ferroelectric orthorhombic HfO₂ (1 0 0) surface, film thickness 5.3 Å / LDA (remark: doubtful: it includes the strain energy of another functional's geometry) / surface energy γ: 1.78 J/m^2
MgZnSe2 (R3m) / PBE+D3 / atomic volume: 24.8 Å3/atom
TaSi (0001) surface (P6₃/mmc, No. 194), film thickness 4.9 Å / PBE (remark: doubtful) / D(E) averaged from about 0.2 eV below to about 0.2 eV above EF: 0.939 states/eV per atom
WC-type TaAs / PBEsol / D(E) averaged from about 0.4 eV below to about 0.4 eV above EF: 0.171 states/eV per atom
AlN, cadmium atom occupying an aluminum lattice site, substituted fraction x = 1/36 / r²SCAN / net spin magnetization integrated over the cell: 1 μ_B / highest spin magnetic moment among all atomic sites: 0.168 μ_B
HfTi4N5 (C2/m), neutral Ti vacancy (site 2 of 2), 30-atom cell / PBEsol / mean radial displacement of the defect's first coordination shell (positive outward): 0.081 angstrom / displacement d_max of the most displaced host atom: 0.116 angstrom
Zn₂As₃I (0 0 1) surface (C2/c, No. 15), film thickness 3.9 Å / PBE / VBM depth below vacuum: 4.94 eV
PbCl2-type ThS₂ (0 0 1) surface (Pnma, No. 62), film thickness 12.8 Å / HSE03 / VBM depth below vacuum: 5.51 eV
Ga₃Al₃P₅As (P3m1, No. 156), neutral missing phosphorus atom (site 5 of 5), supercell of 36 atoms / PBEsol / mean radial displacement of the defect's first coordination shell (positive outward): -0.233 angstrom / displacement d_max of the most displaced host atom: 0.338 angstrom
Li₂CdMn₃O₈ (R-3m, No. 166), neutral missing lithium atom, supercell of 28 atoms / r²SCAN / net spin magnetization integrated over the cell: 17 μ_B / highest spin magnetic moment among all atomic sites: 2.585 μ_B
Co₂ZnSn (1 1 0) surface (P4/mmm, No. 123), film thickness 6.4 Å / PBEsol / average distance from each atom to its closest neighbor: 2.489 angstrom / film thickness measured between the outermost atomic centers: 4.831 angstrom / closest atom–atom distance: 2.408 angstrom
LaLu₃O₄Cl₄ (I4mm, No. 107) / PBE / ε∞ (isotropic average): 3.866 / isotropically averaged refractive index n(λ → ∞): 1.966 / linear birefringence (e-ray index minus o-ray index): -0.182
WP, thin (100)-oriented layer, film thickness ~9 Å / r²SCAN / D(E) averaged from about 0.2 eV below to about 0.2 eV above EF: 0.524 states/eV per atom
TaW₂ (0 0 1) surface (Fmmm, No. 69), film thickness 13.5 Å / LDA / calculated band gap Eg: 0.00 eV
InGaZnO₄ (R3m, No. 160), bismuth atom occupying a zinc lattice site, substituted fraction x = 1/4 / PBEsol / cell parameter a: 3.355 angstrom / cell parameter along the c axis: 26.61 angstrom / doped-site bond distance d_avg, averaged over the 4 nearest neighbours: 2.243 angstrom / ΔV_atom/V_atom: 5.489 %
CdI2-type FeBr₂ / LDA / D(E) averaged from about 0.2 eV below to about 0.2 eV above EF: 1.267 states/eV per atom / average vF: 0.819 10⁵ m/s / degree of spin polarisation around EF: -100 % / highest spin magnetic moment among all atomic sites: 3.328 μ_B [observed: ordered moment 4.2 μB (for Fe, 4.2 K)]
211 MAX phase Nb₂AlC / PBE / cell parameter a: 3.116 angstrom / cell parameter along the c axis: 13.93 angstrom / density ρ: 6.375 g/cm^3 / average distance from each atom to its closest neighbor: 2.358 angstrom / closest atom–atom distance: 2.185 angstrom [observed: a = 3.1, c = 13.8 Å (MAX phase), density 6.5 g/cm³ (theoretical density from lattice parameters)]
Y₂Al₃As₂ (0 0 1) surface (C2/m, No. 12), film thickness 7.0 Å / PET-MAD-S 1.6 (machine-learned potential) / surface energy γ: 0.76 J/m^2
B-type Sc2O3 (C2/m), (100) surface, 17.2 Å film / PBE / VBM depth below vacuum: 5.81 eV
Ba₄HfZrPb₂O₁₂ (I4/mmm, No. 139) / PW91 (remark: doubtful: the cell and its end members may not have kept one structure) / ΔH_mix relative to Ba₂ZrPbO₆ (P4/mmm) and Ba₂HfPbO₆ (P4/mmm): -0.223 meV per atom
YTiGe (P4/nmm, No. 129), neutral native yttrium interstitial, supercell of 24 atoms / rev-vdW-DF2 / D(E) averaged from about 0.4 eV below to about 0.4 eV above EF: 0.926 states/eV per atom
SnGeO4 (Pmn21), neutral Ge vacancy, 24-atom cell, from the pure elements / PBE / E_f: 10.97 eV
GaN, thin (110)-oriented layer, film thickness ~8 Å / HSE06@PBE / calculated smallest valence-to-conduction band gap at the same k-point: 2.932 eV
B20 NiSi (0 0 1) surface (P2₁3, No. 198), film thickness 8.9 Å / PW91 (remark: doubtful: the average over energy may be far from the value at the Fermi level itself, and can even change the other way) / D(E) averaged from about 0.2 eV below to about 0.2 eV above EF: 0.372 states/eV per atom